formula & space group & theory & result \\
\hline
FeScF$_5$ & C2/c & r2SCAN+U, with HSE06's ε∞ & top of the phonon spectrum at Γ with the LO–TO correction applied 703 cm^-1; zero-frequency birefringence 1.26 \\
Mo1 O4 P1 & No. 63 & r2SCAN+U, with HSE06's ε∞ & top of the phonon spectrum at Γ with the LO–TO correction applied 1206 cm^-1 \\
CuBe$_4$O$_5$ & P$\bar{4}$m2 & r2SCAN+U, with HSE06's ε∞ & top of the phonon spectrum at Γ with the LO–TO correction applied 1079 cm^-1; spectral width with ε′ < 0 between 770 and 1250 cm⁻¹ 208 cm^-1 \\
Ta$_2$VO$_6$ & P4$_2$/mnm & r2SCAN, with HSE06's ε∞ & top of the phonon spectrum at Γ with the LO–TO correction applied 831 cm^-1 \\